Relaxed structures from a DFT study of randomly placed Zr atoms on Ti sites in TiSi2 (Fddd); 11.9 per 100 lattice sites, or 36% of the Ti sites

They can include metastable forms, forms that only their symmetry keeps from distorting, and reference structures, such as a clean host or a free molecule. Many lattices were held, and may come from another functional. Learned potentials proposed many of the starting structures, and made any amorphous part.

A periodic cell (140 Si, 45 Ti and 25 Zr atoms), relaxed in PBEsol with the lattice free:
210
Lattice="-4.8748 -12.5011 4.3291 4.8745 4.1762 13.0136 -12.1879 8.3392 4.3427" pbc="T T T"
Ti -3.663 -2.084 2.148
Si -1.273 -0.761 2.113
Si -1.264 -3.42 2.226
Si -3.638 0.684 2.169
Si -4.93 -11.163 4.307
Zr -4.864 -8.334 4.306
Si -2.354 -6.983 4.294
Si -4.848 -5.472 4.273
Zr -7.32 -4.158 4.333
Si -4.819 -2.813 4.293
Si -2.495 -1.394 4.335
Si -7.341 -1.287 4.28
Ti -4.884 -0.012 4.33
Zr -0.051 -0.02 4.347
Si -7.313 1.319 4.345
Si -2.509 1.324 4.346
Si -9.693 2.852 4.343
Ti -7.314 4.173 4.343
Si -9.705 5.517 4.328
Ti -2.419 -4.173 4.363
Si -4.885 2.806 4.395
Ti -6.112 -10.429 6.498
Si -8.491 -9.105 6.474
Si -3.656 -9.092 6.541
Si -6.119 -7.555 6.471
Si -11.01 -7.536 6.527
Ti -8.539 -6.245 6.481
Zr -3.62 -6.23 6.492
Si -10.94 -4.886 6.528
Si -1.163 -4.868 6.515
Si -8.6 -3.429 6.545
Si -3.62 -3.399 6.513
Ti -10.965 -2.07 6.481
Zr -6.102 -2.078 6.507
Ti -1.238 -2.097 6.491
Si -8.581 -0.759 6.497
Si -13.353 -0.714 6.527
Si -3.639 -0.703 6.502
Si -10.989 0.709 6.514
Si -6.051 0.753 6.517
Ti -13.385 2.099 6.52
Zr -8.534 2.063 6.549
Ti -3.673 2.08 6.539
Zr 1.209 2.081 6.547
Si -6.093 3.403 6.477
Si -1.281 3.365 6.547
Si -8.585 4.899 6.514
Si -3.652 4.915 6.539
Ti -11.005 6.241 6.483
Zr -6.092 6.267 6.506
Si -8.59 7.527 6.506
Si -6.093 -4.927 6.557
Si -1.306 0.718 6.567
Si -10.984 3.433 6.583
Si -4.87 -9.65 8.631
Si -9.758 -6.981 8.612
Si -12.182 -5.516 8.608
Si -7.351 -5.454 8.631
Zr -14.636 -4.145 8.639
Si -12.108 -2.822 8.614
Si -0.08 -1.363 8.633
Si -14.589 -1.294 8.606
Si -9.81 6.938 8.619
Zr -7.314 -8.323 8.669
Ti -2.409 -8.315 8.66
Si -4.821 -7.008 8.677
Si -2.396 -5.478 8.718
Ti -9.742 -4.169 8.677
Ti -0.009 -4.153 8.677
Ti -4.865 -4.144 8.681
Si -7.349 -2.818 8.73
Si -2.443 -2.791 8.671
Si -9.74 -1.375 8.655
Si -4.854 -1.341 8.718
Ti -12.168 -0.001 8.67
Ti -7.31 -0.018 8.657
Ti -2.479 -0.013 8.688
Si -9.785 1.321 8.748
Si -4.883 1.304 8.695
Si -0.064 1.273 8.745
Si -2.45 2.748 8.717
Si -12.176 2.787 8.706
Si 2.512 2.831 8.73
Ti -9.759 4.129 8.712
Zr -4.879 4.15 8.719
Zr 0.019 4.175 8.699
Si -7.361 5.422 8.664
Si -12.191 5.465 8.683
Si -2.445 5.56 8.74
Si -7.325 2.774 8.77
Si -3.565 -7.544 10.807
Zr -6.077 -6.222 10.848
Ti -1.211 -6.235 10.841
Si -3.62 -4.853 10.837
Si -8.513 -4.809 10.849
Si -1.269 -3.462 10.835
Si -15.906 -3.407 10.824
Si -10.879 -3.361 10.807
Si -6.081 -3.368 10.84
Zr -13.387 -2.082 10.827
Ti -3.668 -2.075 10.841
Zr 1.188 -2.078 10.849
Ti -8.504 -2.035 10.848
Si -10.933 -0.703 10.784
Si -6.088 -0.694 10.837
Si -1.311 -0.726 10.804
Si -8.463 0.748 10.794
Si -3.658 0.721 10.844
Si -13.344 0.763 10.842
Si 1.256 0.8 10.8
Si -11.001 4.863 10.845
Zr -8.542 6.262 10.844
Ti -10.951 2.093 10.869
Ti -6.067 2.088 10.873
Ti -1.222 2.085 10.874
Si -8.531 3.406 10.885
Si -3.617 3.42 10.923
Si 1.258 3.432 10.905
Si -6.083 4.906 10.926
Si -1.251 4.903 10.906
Ti -3.654 6.235 10.86
Si -11.018 7.554 10.911
Si -6.019 7.602 10.889
Si -8.504 9.13 10.907
Si -2.395 -6.929 13.008
Si -0.045 -5.538 13.003
Zr -12.168 -4.163 13.012
Ti -2.454 -4.151 12.995
Ti -7.288 -4.134 12.999
Si -14.642 -2.831 13.019
Si -9.68 -2.81 13.006
Si -4.879 -2.779 12.998
Si -7.253 -1.355 13.005
Si -2.492 -1.373 13.003
Zr -9.733 0.033 13.003
Ti -4.874 0.021 12.983
Zr -0.01 0.003 12.993
Si -12.211 1.41 13.01
Si -7.27 1.395 13.013
Si -2.481 1.38 13.004
Si 2.431 1.422 13
Si -4.863 2.814 13.029
Si -9.748 2.861 13.025
Si 0.001 2.85 13.015
Ti -7.302 4.17 13.024
Ti -2.429 4.164 13.036
Ti 2.429 4.178 13.01
Si -9.765 5.485 13.016
Si -4.834 5.516 12.992
Si 0.033 5.472 12.964
Si -7.304 7.048 13.016
Si -2.509 6.981 12.971
Ti -9.761 8.347 13.009
Ti -4.872 8.356 13.014
Si -7.3 9.732 13.016
Si -9.666 -5.47 13.054
Si -4.832 -5.437 13.051
Si -0.088 -2.868 13.051
Si -12.189 -1.289 13.064
Si -6.136 -4.92 15.118
Si -1.262 -4.891 15.119
Si -3.639 -3.41 15.122
Si -3.695 -0.722 15.124
Si -6.053 0.737 15.12
Si -11.02 3.379 15.13
Si -8.511 4.885 15.134
Si -8.55 7.651 15.139
Si -6.064 9.15 15.137
Si -1.231 -7.613 15.173
Ti -3.652 -6.246 15.163
Si -8.517 -3.461 15.172
Si 1.236 -3.345 15.16
Ti -10.953 -2.082 15.172
Ti -6.097 -2.091 15.177
Ti -1.235 -2.059 15.171
Si -8.529 -0.794 15.164
Si -13.375 -0.679 15.185
Si 1.27 -0.698 15.217
Si -11.003 0.73 15.226
Si -1.223 0.786 15.164
Ti -8.53 2.074 15.174
Ti -3.652 2.087 15.167
Si -6.073 3.404 15.179
Si -1.202 3.408 15.173
Si -3.652 4.846 15.182
Zr -6.081 6.262 15.187
Zr -1.218 6.259 15.169
Si -3.649 7.693 15.179
Ti -8.519 10.44 15.188
Si -2.437 -5.564 17.324
Zr -4.896 -4.165 17.32
Si -7.369 -2.823 17.345
Si -2.443 -2.818 17.322
Si -9.795 -1.353 17.328
Si -4.882 -1.338 17.332
Zr -7.315 0.015 17.326
Si -9.8 1.333 17.343
Si -4.875 1.422 17.331
Si -7.273 2.85 17.318
Zr -9.757 4.158 17.332
Ti -4.878 4.189 17.349
Si -7.358 11.21 17.342
Ti -12.2 0.023 17.352
Si -7.296 5.5 17.412
Si -9.72 7.004 17.401
Zr -7.305 8.371 17.364
Ti -8.545 -2.032 19.492
Si -11.005 -0.703 19.455
Si -8.527 0.818 19.489
Ti -10.985 2.114 19.505

A periodic cell (140 Si, 45 Ti and 25 Zr atoms), relaxed in PBEsol with the lattice free:
210
Lattice="-12.1827 -4.1699 -0.0016 2.4373 -12.5087 8.6799 -2.4333 8.3354 13.0133" pbc="T T T"
Si -8.596 -4.852 2.144
Si -1.168 -3.36 2.144
Ti -10.986 -6.22 2.163
Si -10.977 -3.433 2.164
Si -6.136 -3.368 2.201
Ti -8.545 -2.062 2.188
Ti -3.657 -2.066 2.184
Si -6.059 -0.728 2.218
Si -1.223 -0.699 2.172
Si -7.368 -7.025 4.331
Si -9.799 -5.483 4.267
Si -4.922 -5.452 4.342
Ti -7.348 -4.151 4.302
Ti -12.202 -4.146 4.296
Si -9.774 -2.799 4.317
Si -4.912 -2.769 4.327
Si 0.046 -2.765 4.33
Si -12.181 -1.386 4.32
Si -7.31 -1.359 4.333
Si -2.436 -1.3 4.308
Ti -4.861 0.022 4.31
Si -2.443 1.382 4.308
Zr -4.864 -8.355 4.359
Ti -9.763 -8.328 4.359
Si -2.361 -7.06 4.362
Si 0.092 -5.518 4.402
Zr -2.409 -4.151 4.352
Si -11.053 -4.892 6.421
Si -6.13 -4.839 6.446
Si -8.515 -3.366 6.437
Si -3.682 -0.721 6.418
Si -10.935 0.69 6.422
Si -1.217 0.734 6.427
Si -1.249 3.37 6.434
Si -8.577 -11.767 6.523
Ti -10.949 -10.443 6.53
Zr -6.099 -10.421 6.531
Ti -1.188 -10.423 6.524
Si -8.587 -9.09 6.526
Si 1.187 -9.051 6.519
Si -11.016 -7.641 6.512
Si -1.148 -7.639 6.531
Zr -8.573 -6.233 6.488
Zr -3.627 -6.237 6.528
Si -3.667 -3.324 6.507
Ti -10.968 -2.087 6.483
Ti -6.107 -2.057 6.48
Ti -1.234 -2.08 6.457
Si -8.513 -0.757 6.489
Si -6.055 0.708 6.464
Ti -3.654 2.085 6.46
Si -3.554 -9.113 6.571
Si -6.122 -7.556 6.579
Si -1.128 -4.921 6.561
Si -12.21 -5.583 8.605
Zr -9.767 -4.174 8.645
Si -2.347 -2.884 8.629
Si -12.205 -2.828 8.64
Si -9.707 -1.315 8.65
Si -4.947 -1.29 8.62
Zr -12.19 0.005 8.645
Ti -7.31 0.034 8.633
Zr -2.448 -0.01 8.65
Si -4.888 1.388 8.581
Si -2.486 2.835 8.645
Si -7.31 2.89 8.642
Si -9.784 -15.33 8.73
Si -7.344 -13.866 8.748
Si -2.4 -13.831 8.703
Ti -9.761 -12.532 8.69
Zr -4.873 -12.504 8.704
Ti 0.012 -12.492 8.705
Si -7.377 -11.18 8.726
Si -2.376 -11.121 8.699
Si -9.757 -9.747 8.683
Si -4.818 -9.655 8.746
Si 0.01 -9.709 8.692
Ti -7.304 -8.381 8.687
Ti -2.388 -8.347 8.707
Si -9.751 -7.107 8.667
Si -4.841 -7.079 8.701
Si 0.029 -6.996 8.687
Si -7.309 -5.544 8.684
Zr -4.854 -4.179 8.686
Ti 0.027 -4.207 8.693
Si -7.323 -2.752 8.655
Si -9.742 1.386 8.704
Ti -4.879 4.184 8.661
Si -2.34 -5.541 8.752
Si -1.201 -11.792 10.846
Ti -8.539 -10.448 10.835
Si -10.993 -9.181 10.807
Si -6.069 -9.116 10.848
Si -8.496 -7.655 10.802
Si 1.219 -7.662 10.845
Si -1.212 -3.531 10.847
Si -6.141 -3.355 10.842
Ti -8.544 -2.083 10.849
Zr -3.647 -2.078 10.841
Si -10.974 -0.792 10.829
Si -6.14 -0.73 10.828
Si -8.536 0.716 10.782
Ti -10.987 2.058 10.843
Zr -6.084 2.109 10.813
Ti -1.22 2.097 10.812
Si -8.601 3.415 10.784
Si -3.607 3.439 10.825
Si -6.099 4.966 10.783
Si -8.547 -13.222 10.858
Si -6.126 -11.769 10.902
Ti -3.622 -10.44 10.853
Ti 1.216 -10.427 10.854
Si -1.197 -9.092 10.852
Si -3.593 -7.67 10.873
Zr -10.979 -6.289 10.859
Zr -6.063 -6.267 10.887
Ti -1.198 -6.324 10.858
Si -3.561 -4.967 10.908
Si -8.54 -4.914 10.853
Si -11.007 -3.395 10.883
Si -1.187 -0.689 10.891
Si -13.392 0.723 10.9
Si -3.637 0.794 10.882
Zr -3.652 6.275 10.864
Si -7.296 -9.736 12.935
Ti -7.3 -12.539 13.001
Si -9.721 -11.239 12.951
Si -4.825 -11.17 12.954
Si -2.428 -9.702 13
Zr -9.756 -8.367 13.022
Ti -4.852 -8.358 13.016
Ti -0.006 -8.351 12.999
Si -2.434 -6.979 13.033
Si -0.078 -5.54 12.971
Ti -12.173 -4.173 13.044
Zr -7.31 -4.182 13.05
Ti -2.419 -4.168 13.034
Si -9.787 -2.842 13.017
Si -12.232 -1.379 13.014
Si -7.274 -1.35 13.021
Zr -9.765 0.003 13.013
Ti -4.845 -0.011 13.007
Si -7.255 1.273 13.001
Si -2.374 1.337 12.961
Si -12.236 1.395 13.024
Si -9.847 2.871 12.956
Si -4.819 2.854 12.993
Ti -12.211 4.191 13.01
Zr -7.329 4.178 12.994
Ti -2.426 4.18 13.026
Si -9.81 5.512 13.019
Si -7.289 -7.049 13.095
Si -9.775 -5.505 13.093
Si -4.787 -5.519 13.087
Si -4.845 -2.817 13.074
Si -0.07 -2.822 13.083
Si -2.392 -1.34 13.067
Si -4.856 5.543 13.087
Si -2.416 7.022 13.069
Si -6.044 0.694 15.14
Zr -10.963 -10.426 15.166
Zr -6.072 -10.431 15.151
Si -8.492 -9.045 15.241
Si -3.606 -9.046 15.163
Si -6.06 -7.594 15.189
Si -1.25 -7.639 15.166
Si -11.005 -7.542 15.24
Ti -8.521 -6.263 15.201
Ti -3.64 -6.265 15.203
Si -6.08 -4.966 15.212
Si -10.966 -4.886 15.208
Si -1.24 -4.863 15.2
Si -3.603 -3.431 15.161
Ti -10.981 -2.092 15.178
Ti -6.075 -2.114 15.203
Ti -1.217 -2.072 15.21
Si -8.536 -0.846 15.185
Si -3.625 -0.765 15.188
Si -13.35 -0.683 15.183
Si -11.056 0.745 15.22
Si -1.161 0.711 15.201
Zr -8.559 2.081 15.161
Zr -3.602 2.094 15.184
Si -6.082 3.432 15.182
Si -8.582 -3.466 15.251
Ti -7.303 -8.325 17.344
Si -9.716 -6.999 17.315
Si -0.045 -7.016 17.344
Si -12.208 -5.498 17.324
Si -2.414 -5.527 17.303
Si -7.323 -2.893 17.323
Si -9.833 -1.365 17.332
Ti -2.404 -0.001 17.35
Si -9.712 -9.637 17.401
Si -4.883 -7.004 17.356
Si -7.325 -5.571 17.369
Ti -9.764 -4.189 17.379
Zr -4.846 -4.177 17.366
Ti 0.003 -4.163 17.379
Si -12.178 -2.802 17.365
Si -2.391 -2.787 17.371
Si -4.799 -1.349 17.354
Si -10.925 -9.103 19.528
Si -8.504 -7.656 19.524
Zr -10.968 -6.265 19.529
Ti -6.09 -6.26 19.541
Si -8.505 -4.95 19.482
Si -1.253 -3.407 19.537
Si -3.652 -4.88 19.608
Si -6.032 -3.414 19.552

A periodic cell (140 Si, 45 Ti and 25 Zr atoms), relaxed in PBEsol with the lattice free:
210
Lattice="-12.1826 0.0007 -4.3286 -2.4411 -12.5232 8.6722 -2.443 8.3454 13.0028" pbc="T T T"
Si -8.48 -0.798 -2.162
Zr -10.979 -2.089 -2.132
Si -11.013 0.793 -2.097
Si -12.247 -5.494 -0.058
Ti -9.772 -4.176 0.005
Si -7.35 -2.847 0.043
Si -4.834 -1.356 0.026
Ti -12.198 -0.012 0.025
Zr -7.307 -0.01 0.037
Ti -2.447 -0.009 0.022
Si -9.766 1.361 -0.03
Si -12.241 -2.839 0.062
Si -9.77 -1.357 0.093
Zr -10.985 -6.245 2.149
Si -13.484 -4.896 2.122
Si -10.93 -3.369 2.123
Si -13.459 -7.587 2.186
Si -8.499 -4.847 2.163
Si -6.113 -3.428 2.235
Ti -13.42 -2.101 2.184
Ti -8.522 -2.076 2.196
Ti -3.658 -2.106 2.21
Si -10.984 -0.758 2.194
Si -6.054 -0.8 2.243
Si -1.266 -0.707 2.198
Si -13.401 0.658 2.177
Si -3.609 0.705 2.194
Zr -10.984 2.083 2.191
Zr -6.099 2.073 2.183
Si -13.408 3.486 2.17
Si -8.561 0.697 2.253
Ti -9.765 -8.313 4.344
Si -7.258 -6.993 4.296
Si -9.711 -5.481 4.321
Si -4.869 -5.532 4.339
Zr -12.202 -4.153 4.313
Ti -7.294 -4.166 4.345
Ti -2.465 -4.15 4.341
Si -9.713 -2.789 4.322
Si -7.318 -1.36 4.343
Si -12.207 -1.318 4.321
Ti -4.861 -0.008 4.349
Si -2.399 1.328 4.308
Si -4.86 2.857 4.347
Ti -12.182 4.146 4.329
Si -12.17 -9.633 4.405
Si -12.232 -7.027 4.375
Si -4.875 -2.808 4.361
Si -2.437 -1.374 4.356
Ti -9.784 -0.001 4.35
Si -12.23 1.336 4.392
Si -7.361 1.356 4.398
Si -9.73 2.821 4.398
Ti -10.987 -2.096 6.448
Si -8.574 -0.733 6.44
Si -6.106 0.729 6.447
Si -8.54 -11.812 6.462
Ti -10.991 -10.464 6.497
Zr -6.106 -10.399 6.513
Si -13.42 -9.066 6.527
Si -8.626 -9.142 6.456
Si -3.645 -9.016 6.525
Si -11.037 -7.644 6.511
Si -6.009 -7.528 6.471
Ti -13.443 -6.261 6.497
Zr -8.515 -6.259 6.504
Ti -3.655 -6.231 6.493
Si -11.017 -4.944 6.498
Si -6.031 -4.848 6.499
Si -13.461 -3.421 6.515
Si -8.493 -3.374 6.453
Si -3.668 -3.443 6.502
Ti -6.081 -2.064 6.481
Si -3.653 -0.781 6.497
Si -13.408 -0.722 6.47
Si -10.993 0.708 6.502
Ti -13.407 2.057 6.527
Ti -8.551 2.08 6.534
Zr -3.648 2.062 6.519
Si -11.019 3.396 6.469
Si -6.122 3.406 6.514
Si -13.375 4.838 6.494
Si -8.547 4.9 6.452
Ti -10.954 6.23 6.515
Si -9.847 -9.679 8.639
Si -12.268 -5.527 8.628
Ti -14.63 -4.187 8.642
Si -7.213 -2.867 8.604
Si -12.209 -2.821 8.585
Si -2.484 -2.798 8.648
Si -14.609 -1.37 8.579
Si -4.838 -1.379 8.642
Si -9.837 -1.317 8.584
Ti -12.225 0.012 8.636
Zr -7.322 -0.005 8.645
Si -12.22 5.483 8.631
Si -2.385 5.454 8.609
Si -7.256 -11.265 8.696
Si -2.504 -11.167 8.746
Si -14.656 -9.687 8.652
Si -4.797 -9.696 8.731
Zr -7.299 -8.361 8.66
Ti -12.226 -8.345 8.688
Ti -2.428 -8.335 8.695
Si -9.81 -7.085 8.662
Si -14.638 -6.988 8.669
Si -4.811 -6.971 8.665
Si -7.206 -5.492 8.713
Si -2.481 -5.548 8.664
Zr -9.736 -4.179 8.667
Ti -4.844 -4.171 8.666
Ti -2.438 -0.008 8.651
Si -9.819 1.327 8.666
Si -4.864 1.348 8.736
Si -14.599 1.387 8.686
Si -12.236 2.789 8.68
Si -7.27 2.84 8.675
Si -2.393 2.806 8.724
Ti -14.631 4.177 8.676
Zr -9.765 4.166 8.666
Ti -4.854 4.164 8.662
Si -7.314 5.537 8.723
Si -14.677 7.037 8.692
Si -9.696 7.01 8.677
Si -10.995 -0.679 10.747
Si -13.462 -7.588 10.84
Si -3.647 -7.624 10.843
Zr -10.99 -6.254 10.842
Ti -6.047 -6.288 10.834
Si -13.458 -4.924 10.824
Si -3.655 -4.902 10.819
Si -6.042 -3.484 10.829
Zr -13.404 -2.068 10.815
Zr -8.53 -2.094 10.799
Ti -3.653 -2.096 10.8
Si -6.036 -0.775 10.815
Si -3.611 0.732 10.797
Si -13.424 0.777 10.826
Si -8.54 0.826 10.823
Ti -10.989 2.101 10.828
Si -13.426 3.409 10.832
Si -3.643 3.381 10.841
Si -6.105 4.876 10.793
Zr -3.659 6.221 10.828
Si -6.141 7.587 10.849
Ti -3.656 -10.431 10.871
Si -10.992 -9.081 10.852
Si -6.025 -9.101 10.881
Si -8.509 -7.577 10.878
Si -8.436 -4.968 10.876
Si -11.004 -3.404 10.874
Ti -6.084 2.079 10.856
Si -8.537 3.403 10.852
Si -10.966 4.892 10.908
Ti -8.533 6.231 10.873
Si -4.827 -2.885 12.942
Si -12.215 1.366 12.933
Ti -4.857 -8.35 13.006
Ti -9.745 -8.345 13.012
Si -12.231 -7.03 13.039
Si -7.251 -7.001 12.96
Si -14.588 -5.588 13.001
Si -4.852 -5.556 12.982
Si -9.743 -5.471 13.003
Ti -12.186 -4.204 12.994
Ti -7.295 -4.173 13.004
Si -14.567 -2.876 13.019
Si -9.79 -2.858 13.037
Si -7.32 -1.349 12.994
Ti -14.622 0.026 13.04
Zr -9.773 0.007 13.001
Zr -4.858 0.006 13.021
Si -7.312 1.34 13.022
Si -9.808 2.84 13.014
Si -4.837 2.857 13.001
Zr -7.317 4.171 13.034
Si -12.214 -1.359 13.068
Si -4.868 5.533 13.078
Si -6.064 -4.967 15.1
Si -3.626 -3.466 15.098
Si -13.319 -3.446 15.141
Si -6.056 -7.607 15.167
Zr -8.531 -6.282 15.162
Ti -3.655 -6.273 15.153
Si -15.79 -5.024 15.176
Si -10.993 -4.882 15.179
Si -8.58 -3.419 15.154
Zr -15.833 -2.108 15.211
Ti -10.964 -2.072 15.174
Zr -6.087 -2.094 15.169
Si -13.373 -0.755 15.2
Si -8.536 -0.706 15.225
Si -10.962 0.754 15.227
Si -6.127 0.801 15.226
Ti -8.531 2.11 15.172
Ti -3.67 2.09 15.159
Si -6.068 3.43 15.231
Si -3.693 4.868 15.184
Si -3.629 -0.695 15.252
Si -7.359 -5.487 17.348
Ti -9.761 -4.168 17.328
Zr -4.872 -4.171 17.335
Si -12.147 -2.778 17.335
Si -7.374 -2.843 17.337
Si -9.794 -1.319 17.295
Si -4.88 1.395 17.344
Zr -14.616 -4.156 17.363
Si -4.874 -1.256 17.37
Ti -7.304 0.018 17.353
Si -6.137 -3.418 19.573
